Simulation summary

LAK on r2SCAN geometries predicts that GaN (P63mc) with Sn on 1.39% of the Ga sites (6.1×10²⁰ cm⁻³) (periodic array of neutral dopants, at the undoped r2SCAN lattice, no spin-orbit coupling) (remark: the same calculation in HSE06 missed its lab check) has a calculated band gap change of the undoped host at the same electron concentration in a jellium background of -0.010 eV, an optical band gap widening (undoped host, same electron concentration, jellium background) of 1.041 eV, an optical mass m_opt with the donors replaced by host atoms and jellium at the same free-electron count of 0.373 m_0 and an unscreened plasma energy ħω_p of the undoped host at the same electron density in jellium of 1.50 eV.
transition-state theory on r2SCAN+rVV10 predicts that bis(ethylcyclopentadienyl)ruthenium adsorbed on a full inhibitor layer of acetic acid (bound by AcOH + NH2* → C2H3O2* + NH3; 4.3 per nm²), less one molecule per cell, on amorphous Si3N4 with 4.3 NH2 and 4.3 NH per nm² (1.16 nm² cell) (remark: not checked against measurements; one patch of a glass that a learned potential made; the slab has a lower form; with estimated vibrations) has an activation energy for molecular desorption from the Arrhenius equation at 250 °C of 0.87 eV, a log10 of the prefactor of molecular desorption in s⁻¹ at 250 °C of 18.2, a log10 of the rate coefficient for molecular desorption in s⁻¹ at 150 °C of 7.9, a log10 of the rate coefficient for molecular desorption in s⁻¹ at 250 °C of 9.9 and a log10 of the rate coefficient for molecular desorption in s⁻¹ at 350 °C of 11.2.